Calculated properties

Crystal; Space group; Functional; Remark; Ti3V2C5–Ti3Mo2C5 mixing energy (C2/m endmembers as reference) [meV atom⁻¹]
monoclinic Ti3VMoC5; Cm; DFT (LDA); doubtful: it includes the strain energy of another functional's geometry; -2.801